Simulation summary

crystal, system, method, remark, ΔBE(Hf 4f7/2) vs. the substrate peak [eV]
"hydroxylated monoclinic HfO2(-111) surface (2.3 terminal OH/nm², 2.3 bridging OH/nm²)", "surface Hf atom (bonded to 6 O, and to Cl of the adsorbate; 1.9 Å below the adsorbate-free surface's top heavy atom; one of 2 alike) beside intact adsorbed WCl6, coverage 0.76 per nm²", PBEsol ΔSCF on r²SCAN+rVV10 geometries, "its lab check passed, but had no case like this; at best metastable, as a reacted form is lower; a bond of the surface opens; less sure for a transition metal in a compound", 0.09